Calculated properties

Calculations on LiCd2GaS4 (I-4) ((001) in-plane biaxial strain of +3%) with CHGNet 0.3.0 (machine-learned potential) yield a strain-induced change in total energy of 3.626 meV atom⁻¹ and a mean in-plane stress (negative in compression) of 0.814 GPa.
With vdW-DF3-opt2, we obtain for Y3Sc3RhPbSi (P-6) ((0001) in-plane biaxial strain of -1.2%) a strain-induced change in total energy of 2.365 meV atom⁻¹ and a mean in-plane stress (negative in compression) of -1.228 GPa.
Calculations on NbFeIrNi (Pmmm) ((001) in-plane biaxial strain of -4.5%) with PET-OMat-S (machine-learned potential) yield a strain-induced change in total energy of 50.40 meV atom⁻¹ and a mean in-plane stress (negative in compression) of -15.68 GPa.
With rigid-ion Morse (force field), we obtain for BaSrO2 (P-6m2) (-1% uniaxial strain along [11-20]) a strain-induced change in total energy of 0.387 meV atom⁻¹ and a longitudinal stress in uniaxial tension (+) or compression (−) of -0.662 GPa.
With DFT-PBEsol, we obtain for BaMgCu (P4/nmm) (+1% biaxial strain in the (001) plane) (remark: doubtful) a strain-induced change in total energy of 0.477 meV atom⁻¹.
Calculations on Bi4Se3Te3 (R3m) (+1.6% uniaxial strain along [11-20]) with BEEF-vdW yield a strain-induced change in total energy of 1.352 meV atom⁻¹ and a longitudinal stress in uniaxial tension (+) or compression (−) of 0.776 GPa.
Calculations on CaGe2O5 (P-1) (-2.25% biaxial strain in the (001) plane) with DFT-PBEsol yield a strain-induced change in total energy of 9.729 meV atom⁻¹ and a mean in-plane stress (negative in compression) of -6.175 GPa.
With EAM (force field), we obtain for Ag5Au2 (C2/m) ((100) in-plane biaxial strain of -1%) a strain-induced change in total energy of 1.401 meV atom⁻¹ and a mean in-plane stress (negative in compression) of -1.330 GPa.